First-principles data

crystal & symmetry & method & atomic volume [Å3/atom] \\
\hline
monoclinic Zr$_{6}$B$_{3}$N$_{2}$ & C2/m & MACE-MPA-0 (machine-learned potential) & 15 \\
hexagonal Ta$_{4}$SnC$_{2}$S & P$\bar{6}$m2 & r2SCAN & 15 \\